First-principles data

With PET-OMat-S (machine-learned potential), we obtain for Al3 Ni1 Ru1 [P3m1, no. 156] a shear modulus (Hill average) of 66.12 GPa, a Young's modulus (Hill average) of 170.8 GPa, an elastic constant C11 of 216.9 GPa, an elastic constant C12 of 95.03 GPa, an elastic constant C13 of 84.33 GPa and an elastic constant C33 of 272.5 GPa. Calculations on La2 Lu1 O6 Y1 [P-3m1, no. 164] with LDA yield a mean electron effective mass of 0.47 electron masses. Calculations on Cu1 S3 Ti1 Tl1 [P2<sub>1</sub>/m, no. 11] with HSE06 yield a theoretical smallest direct gap of 1.245 eV. Calculations on PuRh3 [Pm-3m] (+1% biaxial strain in the (110) plane) with MS-B86bl yield a density of states within about 0.2 eV of the Fermi level of 4.383 states/eV per atom, a mean Fermi velocity of 1.001 10⁵ m/s, an energy relative to the unstrained cell of 3.645 meV/atom and a mean in-plane stress, positive in tension of 3.372 GPa.